Computed values

beta-Si3N4 in P63/m, no. 176, Au at the Si position, charge 0, spin 1/2, about C1 symmetry, nucleus: N with 2 Si at 1.68 to 1.70 Å and 1 Au at 1.95 Å, 3.27 Å from the atom with the most spin | r2SCAN on HSE06 geometries (remark: the ground state is unsure) | ¹⁴N NQCC 2.87 MHz | Voronoi spin population of the atom 0.084 electrons
ZnO, N at the O position complexed with Cu at the Zn position, charge +2, spin 1, about Cs symmetry, nucleus: N with 1 O at 1.36 Å, 1 Cu at 1.87 Å and 1 Zn at 2.13 Å, part of the defect and with the most spin | r2SCAN on HSE06 geometries | ¹⁴N NQCC 4.08 MHz | Voronoi spin population of the atom 0.993 electrons
monoclinic HfZrO4 in Pc, no. 7, N at the O position, polar orthorhombic phase, Hf and Zr in alternate (001) planes, charge 0, spin 1/2, on the O site with 2 Hf and 1 Zr at a mean 2.11 Å, about C1 symmetry, nucleus: N with 2 Hf at 2.10 to 2.18 Å and 1 Zr at 2.20 Å, part of the defect and with the most spin | r2SCAN on HSE06 geometries (remark: this charge is never the stable one) | ¹⁴N NQCC 5.93 MHz | Voronoi spin population of the atom 0.823 electrons
AlN, Al self-interstitial, charge +2, spin 1/2, about C3v symmetry, nucleus: N with 4 Al at 1.88 to 1.90 Å, 4.72 Å from the atom with the most spin, mean of 3 alike | DD-PBE0 on HSE06 geometries (remark: this charge is never the stable one) | ¹⁴N NQCC 0.09 MHz | Voronoi spin population of the atom 0.004 electrons